According to PBE against the same mixture, monoclinic K2AgF6 [#12] (compare: mixture) has a formation energy from competing phases (GGA-PBE) of -24 meV per atom.